First-principles data

At the DFT (r2SCAN) level, Ca4In2N in I41/amd shows a ⟨ε2^inter⟩ (800–2500 nm) of 10.